First-principles data

Hf$_2$Zr$_4$CN$_5$ (Pmmm, orthorhombic), neutral antisite C on the N sublattice (site 2 of 3), 48-atom supercell by r2SCAN+SOC => density of states within about 0.4 eV of the Fermi level 0.292 states/eV per atom
Zr$_2$Ir$_3$In$_2$ (R-3m, rhombohedral) by DFT-PBEsol => density of states within about 0.4 eV of the Fermi level 0.345 states/eV per atom, shear modulus (Hill average) 53.94 GPa, Young's modulus (Hill average) 145.9 GPa, elastic constant C11 256.4 GPa, elastic constant C12 130.7 GPa, elastic constant C13 119.7 GPa
YC$_2$ (C2/m, monoclinic), neutral C vacancy (next to 1 C), 24-atom supercell by TM => density of states within about 0.4 eV of the Fermi level 0.187 states/eV per atom
FeIr$_4$Co$_3$ (C2/m, monoclinic), Ir-site Ru, 1-in-16 replacement by DFT-PBEsol (remark: doubtful: it relaxed to a cell whose proportions differ from the given one's by over 8%) => density of states within about 0.4 eV of the Fermi level 1.301 states/eV per atom, spin polarisation near the Fermi level 2.05 %, net spin moment of the cell 15.77 μB, largest spin moment on one atom 2.019 μB
MnFeGe (Pnma, orthorhombic) by mBEEF => density of states within about 0.4 eV of the Fermi level 0.365 states/eV per atom, spin polarisation near the Fermi level -24.15 %, largest spin moment on one atom 3.315 μB
Hf$_6$PdIn$_2$ (P-62m, hexagonal), neutral H at an interstitial site, 27-atom supercell by DFT-HSE06 => density of states within about 0.4 eV of the Fermi level 0.604 states/eV per atom
MgPt$_3$ (I4/mmm, tetragonal), neutral Mg vacancy, 32-atom supercell by DFT-r2SCAN => density of states within about 0.4 eV of the Fermi level 0.707 states/eV per atom
La$_3$CoSn (Pm-3m, cubic) by DFT-HSE06 => density of states within about 0.4 eV of the Fermi level 0.558 states/eV per atom
ZrTiNbN$_3$ (I4mm, tetragonal), neutral antisite Nb on the Zr sublattice, 30-atom supercell by r2SCAN+rVV10 => density of states within about 0.4 eV of the Fermi level 0.393 states/eV per atom
MgPtPd$_2$ (P4/mmm, tetragonal), Pd-site Cu, 1-in-16 replacement by DFT-HSE06 => density of states within about 0.4 eV of the Fermi level 0.550 states/eV per atom
HfTaSe$_3$Te (P3m1, trigonal), neutral Se vacancy (site 1 of 3), 24-atom supercell by DFT-r2SCAN => density of states within about 0.4 eV of the Fermi level 0.492 states/eV per atom
Ba3Ir4In4 (I-42m), neutral Ba vacancy, 33-atom cell by DFT-HSE06 => density of states within about 0.4 eV of the Fermi level 0.569 states/eV per atom